r²SCAN ΔSCF on r²SCAN+rVV10 geometries run on bare (111) slab of bixbyite-phase Y2O3, surface Y atom (bonded to 5 O, and to 2 O of the adsorbate; 1.1 Å below the adsorbate-free surface's top heavy atom) beside reacted acetylacetone (enol) (split into C5H7O2 (on Y) and H (on O)), coverage 0.52 per nm² (remark: its lab check passed, but had no case like this; its calibration, in a metal, may not carry over; other products may be lower; less sure for a transition metal in a compound) finished: core-level Y 3d5/2 binding energy (from the vacuum level of the adsorbate-free surface, calibrated to one measured line) = 161.10 eV
HSE06 ΔSCF on r²SCAN+rVV10 geometries run on (101) surface of α-cristobalite SiO2 with a single-silanol density of 4.9 nm⁻², Y atom (in C12H14Y; bonded to 10 C, and to 2 O of the surface) of the adsorbed product of the step O-H* + Y(MeCp)3 → O-Y(MeCp)2* + MeCpH, coverage 0.61 per nm² (remark: its lab check passed, but had no case like this; its calibration, in a metal, may not carry over; the product may have lower forms; less sure for a transition metal in a compound) finished: core-level Y 3d5/2 binding energy (from the vacuum level of the adsorbate-free surface, calibrated to one measured line) = 162.27 eV